compound  symmetry  functional  remark  result
SeTeZn2  R-3m  PET-MAD-S 1.6 (machine-learned potential)  -  elastic constant C44 34.82 GPa; Poisson's ratio (Hill average) 0.286; longitudinal speed of sound in a polycrystal 4.131 km/s; transverse speed of sound in a polycrystal 2.263 km/s; elastic Debye temperature 272.0 K
AsMoNi  P-62m  DFT-PBEsol  -  elastic constant C44 99.23 GPa; Poisson's ratio (Hill average) 0.331; longitudinal speed of sound in a polycrystal 6.020 km/s; transverse speed of sound in a polycrystal 3.028 km/s; elastic Debye temperature 428.2 K
MgCd4Se5  I-4  PET-OMAD-S+D3(BJ) (machine-learned potential)  -  elastic constant C44 19.53 GPa; highest zone-centre vibration of the computed cell 288.3 cm⁻¹; Poisson's ratio (Hill average) 0.392; longitudinal speed of sound in a polycrystal 3.659 km/s; transverse speed of sound in a polycrystal 1.545 km/s; elastic Debye temperature 173.7 K
CeNiO3  R-3c  DFT-r2SCAN  doubtful  elastic constant C44 70.43 GPa; highest zone-centre vibration of the computed cell 567.3 cm⁻¹; Poisson's ratio (Hill average) 0.359; longitudinal speed of sound in a polycrystal 5.592 km/s; transverse speed of sound in a polycrystal 2.620 km/s; elastic Debye temperature 390.7 K
Cs5CuO2Te  P4/mmm  MACE-MPA-0 (machine-learned potential)  -  elastic constant C44 5.91 GPa; Poisson's ratio (Hill average) 0.319; longitudinal speed of sound in a polycrystal 2.709 km/s; transverse speed of sound in a polycrystal 1.396 km/s; elastic Debye temperature 137.5 K
AsAuCa  P6_3mc  PET-MAD-S 1.6 (machine-learned potential)  doubtful  elastic constant C44 22.58 GPa; Poisson's ratio (Hill average) 0.290; longitudinal speed of sound in a polycrystal 3.629 km/s; transverse speed of sound in a polycrystal 1.974 km/s; elastic Debye temperature 232.5 K
Ag2I4Mg  P-42m  PET-MAD-S 1.6 (machine-learned potential)  -  elastic constant C44 9.43 GPa; Poisson's ratio (Hill average) 0.341; longitudinal speed of sound in a polycrystal 2.174 km/s; transverse speed of sound in a polycrystal 1.067 km/s; elastic Debye temperature 106.3 K
Hf2Zr2O  P4/mmm  SevenNet-0 (machine-learned potential)  -  elastic constant C44 57.37 GPa; Poisson's ratio (Hill average) 0.338; longitudinal speed of sound in a polycrystal 4.787 km/s; transverse speed of sound in a polycrystal 2.368 km/s; elastic Debye temperature 300.2 K
HgMg6S6Se  R3m  PET-OMat-S (machine-learned potential)  -  elastic constant C44 16.28 GPa; Poisson's ratio (Hill average) 0.344; longitudinal speed of sound in a polycrystal 5.016 km/s; transverse speed of sound in a polycrystal 2.443 km/s; elastic Debye temperature 282.7 K
Au2Nb2W  I4/mmm  MACE-MPA-0 (machine-learned potential)  -  elastic constant C44 71.36 GPa; Poisson's ratio (Hill average) 0.341; longitudinal speed of sound in a polycrystal 3.972 km/s; transverse speed of sound in a polycrystal 1.950 km/s; elastic Debye temperature 250.9 K
Rh2TiZn  P4/mmm  PET-MAD-S 1.6 (machine-learned potential)  -  elastic constant C44 79.47 GPa; Poisson's ratio (Hill average) 0.320; longitudinal speed of sound in a polycrystal 5.354 km/s; transverse speed of sound in a polycrystal 2.756 km/s; elastic Debye temperature 381.3 K
La2AlTe  P4/mmm  DFT-HSE06  -  elastic constant C44 15.90 GPa
Ni2ReTi3  P4/mmm  MACE-MPA-0 (machine-learned potential)  -  elastic constant C44 48.21 GPa; Poisson's ratio (Hill average) 0.347; longitudinal speed of sound in a polycrystal 5.032 km/s; transverse speed of sound in a polycrystal 2.437 km/s; elastic Debye temperature 337.0 K
P4SnTl2Zn  I-42m  DFT-PBEsol  -  elastic constant C44 43.62 GPa; highest zone-centre vibration of the computed cell 327.2 cm⁻¹; Poisson's ratio (Hill average) 0.282; longitudinal speed of sound in a polycrystal 4.187 km/s; transverse speed of sound in a polycrystal 2.308 km/s; elastic Debye temperature 263.4 K
Ag2HgTe4Zr  I-42m  PET-OMat-S (machine-learned potential)  -  elastic constant C44 8.85 GPa; Poisson's ratio (Hill average) 0.417; longitudinal speed of sound in a polycrystal 2.746 km/s; transverse speed of sound in a polycrystal 1.034 km/s; elastic Debye temperature 107.0 K
AlHf4Ni  I422  MACE-MPA-0 (machine-learned potential)  -  elastic constant C44 40.14 GPa; Poisson's ratio (Hill average) 0.382; longitudinal speed of sound in a polycrystal 3.891 km/s; transverse speed of sound in a polycrystal 1.699 km/s; elastic Debye temperature 213.5 K